First-principles data

Q: What does ωB97X-D3(BJ) give for gaseous Ti(OMe)4(AsH3)⁻ (doublet, in loosely held pieces, anion of: (arsine)tetramethoxotitanium)?
A: The Hirshfeld charge on Ti is 0.48 e and the integrated spin density on the Ti atom (Hirshfeld partitioning) is 0.89.